Computed values

r2SCAN gives a Ga atom (bonded to 4 O; 2.93 Å from the defect) at interstitial H (charge +1; as a hydroxyl; nearest metals Zn at 2.4 Å, Zn at 2.5 Å, Zn at 2.5 Å, In at 2.7 Å and Ga at 2.9 Å) in amorphous InGaZnO4 (remark: not checked against measurements; a learned potential made the glass; without the cell's charged background, about 0.2 eV higher per unit of positive charge; with the core hole its sign may differ) an initial-state Ga 1s core-level shift (CLS) from the mean Ga binding energy in the defect-free film of -0.07 eV and a Ga 1s binding energy shift in the initial-state approximation, relative to the same atom without the defect of 0.13 eV. r2SCAN gives a Ga atom (bonded to 4 O; 2.41 Å from the defect) at interstitial H (charge -1; as H on metal; nearest metals Zn at 1.7 Å, Zn at 1.9 Å, Ga at 2.4 Å, Ga at 3.2 Å and Zn at 3.3 Å) in amorphous gallium-zinc oxide (1:1 Ga:Zn) (remark: not checked against measurements; a learned potential made the glass; usually not the lowest form at this charge; without the cell's charged background, about 0.2 eV higher per unit of positive charge; with the core hole its sign may differ) an initial-state Ga 1s core-level shift (CLS) from the mean Ga binding energy in the defect-free film of -0.28 eV and a Ga 1s binding energy shift in the initial-state approximation, relative to the same atom without the defect of -0.08 eV. r2SCAN predicts that a Ga atom (bonded to 4 O; to 5 O without the defect; 2.45 Å from the defect) at an O vacancy holding one H (charge -1; as H on metal; the missing O was bonded to 3 Ga; nearest metals Ga at 1.6 Å, Ga at 1.9 Å, Ga at 2.4 Å, Ga at 3.2 Å and Ga at 3.5 Å) in non-crystalline Ga2O3 (remark: not checked against measurements; a learned potential made the glass; metals trap two of the electrons, and in HSE06 such forms are almost never as stable as charge +1; without the cell's charged background, about 0.2 eV higher per unit of positive charge; with the core hole its sign may differ) has an initial-state Ga 1s core-level shift (CLS) from the mean Ga binding energy in the defect-free film of -0.29 eV and a Ga 1s binding energy shift in the initial-state approximation, relative to the same atom without the defect of 0.26 eV. r2SCAN predicts that a Ga atom (bonded to 4 O; 3.78 Å from the defect) at an O vacancy holding one H (charge +1; as H on metal; the missing O was bonded to 1 In, 1 Ga and 1 Zn; nearest metals Zn at 1.8 Å, In at 2.2 Å, Ga at 2.7 Å, Zn at 3.3 Å and Zn at 3.7 Å) in amorphous oxide with a metal composition of In:Ga:Zn = 1:3:2 (remark: not checked against measurements; a learned potential made the glass; without the cell's charged background, about 0.2 eV higher per unit of positive charge; with the core hole its sign may differ) has an initial-state Ga 1s core-level shift (CLS) from the mean Ga binding energy in the defect-free film of 0.42 eV and a Ga 1s binding energy shift in the initial-state approximation, relative to the same atom without the defect of 0.09 eV. r2SCAN predicts that a Ga atom (bonded to 4 O; 2.98 Å from the defect) at interstitial H (charge -1; as a hydroxyl; nearest metals Zn at 2.5 Å, Zn at 2.6 Å, In at 2.7 Å, Ga at 3.0 Å and Zn at 3.0 Å) in amorphous oxide with a metal composition of In:Ga:Zn = 1:3:6 (remark: not checked against measurements; a learned potential made the glass; it may ionize in a larger cell; metals trap two of the electrons, and in HSE06 such forms are almost never as stable as charge +1; includes a lasting rearrangement of the glass; without the cell's charged background, about 0.2 eV higher per unit of positive charge; with the core hole its sign may differ) has an initial-state Ga 1s core-level shift (CLS) from the mean Ga binding energy in the defect-free film of -0.14 eV and a Ga 1s binding energy shift in the initial-state approximation, relative to the same atom without the defect of -0.05 eV. r2SCAN gives a Ga atom (neighbours O at 1.81, 1.83, 1.85 and 2.00 Å; nearest metal Ga at 2.83 Å; 2.19 Å from the defect) at an O vacancy (charge +2; the missing O was bonded to 2 In and 1 Ga; nearest metals In at 2.1 Å, In at 2.2 Å, Ga at 2.2 Å, In at 3.2 Å and In at 3.9 Å) in amorphous In-Ga-Zn oxide (In:Ga:Zn = 4:1:1) (remark: not checked against measurements; a learned potential made the glass; without the cell's charged background, about 0.2 eV higher per unit of positive charge; with the core hole its sign may differ) an initial-state Ga 1s core-level shift (CLS) from the mean Ga binding energy in the defect-free film of 0.46 eV and a Ga 1s binding energy shift in the initial-state approximation, relative to the same atom without the defect of 0.62 eV. r2SCAN gives a Ga atom (bonded to 5 O; 3.30 Å from the defect) at interstitial H (charge -1; as H on metal; nearest metals Zn at 1.7 Å, Zn at 1.8 Å, In at 2.1 Å, In at 3.1 Å and In at 3.3 Å) in amorphous oxide with a metal composition of In:Ga:Zn = 2:1:1 (remark: not checked against measurements; a learned potential made the glass; usually not the lowest form at this charge; without the cell's charged background, about 0.2 eV higher per unit of positive charge; with the core hole its sign may differ) an initial-state Ga 1s core-level shift (CLS) from the mean Ga binding energy in the defect-free film of 0.10 eV and a Ga 1s binding energy shift in the initial-state approximation, relative to the same atom without the defect of -0.12 eV. r2SCAN gives a Ga atom (bonded to 4 O; 3.46 Å from the defect) at an O vacancy (charge 0; the missing O was bonded to 1 In, 1 Ga and 1 Zn; nearest metals In at 1.4 Å, Zn at 1.9 Å, Zn at 2.7 Å, Ga at 3.1 Å and In at 3.4 Å) in amorphous oxide with a metal composition of In:Ga:Zn = 4:2:3 (remark: not checked against measurements; a learned potential made the glass; with the core hole its sign may differ) an initial-state Ga 1s core-level shift (CLS) from the mean Ga binding energy in the defect-free film of 0.04 eV and a Ga 1s binding energy shift in the initial-state approximation, relative to the same atom without the defect of -0.05 eV. r2SCAN predicts that a Ga atom (bonded to 6 O; 3.71 Å from the defect) at an O vacancy holding one H (charge +1; as H on metal; the missing O was bonded to 3 Ga; nearest metals Ga at 1.8 Å, Ga at 2.0 Å, Ga at 2.2 Å, Ga at 3.1 Å and Zn at 3.1 Å) in amorphous oxide with a metal composition of In:Ga:Zn = 1:4:1 (remark: not checked against measurements; a learned potential made the glass; without the cell's charged background, about 0.2 eV higher per unit of positive charge; with the core hole its sign may differ) has an initial-state Ga 1s core-level shift (CLS) from the mean Ga binding energy in the defect-free film of -0.44 eV and a Ga 1s binding energy shift in the initial-state approximation, relative to the same atom without the defect of 0.07 eV. r2SCAN gives a Ga atom (bonded to 5 O; 2.95 Å from the defect) at interstitial H (charge +1; as a hydroxyl; nearest metals In at 2.7 Å, In at 2.7 Å, In at 2.9 Å, Ga at 2.9 Å and In at 3.0 Å) in amorphous In-Ga oxide (In:Ga = 1:1) (remark: not checked against measurements; a learned potential made the glass; without the cell's charged background, about 0.2 eV higher per unit of positive charge; with the core hole its sign may differ) an initial-state Ga 1s core-level shift (CLS) from the mean Ga binding energy in the defect-free film of -0.20 eV and a Ga 1s binding energy shift in the initial-state approximation, relative to the same atom without the defect of 0.08 eV. r2SCAN predicts that a Ga atom (bonded to 4 O; 3.13 Å from the defect) at an O vacancy holding one H (charge +1; as H on metal; the missing O was bonded to 2 In and 2 Zn; nearest metals Zn at 1.8 Å, In at 2.1 Å, In at 2.5 Å, Zn at 2.6 Å and In at 3.1 Å) in amorphous oxide with a metal composition of In:Ga:Zn = 3:1:2 (remark: not checked against measurements; a learned potential made the glass; without the cell's charged background, about 0.2 eV higher per unit of positive charge; with the core hole its sign may differ) has an initial-state Ga 1s core-level shift (CLS) from the mean Ga binding energy in the defect-free film of -0.13 eV and a Ga 1s binding energy shift in the initial-state approximation, relative to the same atom without the defect of -0.10 eV. r2SCAN predicts that a Ga atom (neighbours O at 1.83, 1.83, 1.84 and 1.89 Å; nearest metal Ga at 2.83 Å) in amorphous oxide with a metal composition of In:Ga:Zn = 1:2:1 (melt-quench model no. 2, without defects) (remark: not checked against measurements; a learned potential made the glass) has an initial-state Ga 1s core-level shift (CLS) from the mean Ga binding energy in the defect-free film of 0.05 eV. r2SCAN gives a Ga atom (bonded to 4 O; 3.10 Å from the defect) at an O vacancy holding two H (charge 0; as two H on metals; the missing O was bonded to 2 Ga and 1 Zn; nearest metals Zn at 1.9 Å, Ga at 1.9 Å, Ga at 2.1 Å, Ga at 3.0 Å and Ga at 3.1 Å) in amorphous oxide with a metal composition of In:Ga:Zn = 1:1:4 (remark: not checked against measurements; a learned potential made the glass; includes a lasting rearrangement of the glass; with the core hole its sign may differ) an initial-state Ga 1s core-level shift (CLS) from the mean Ga binding energy in the defect-free film of 0.08 eV and a Ga 1s binding energy shift in the initial-state approximation, relative to the same atom without the defect of 0.27 eV.